DFT results

compound, space group, method, remark, electronic DOS in a window of about ±0.2 eV centered on the Fermi energy [states/eV per atom]
AISe (AgInSe₂), "I4/mcm, #140", PW91, doubtful, 0.030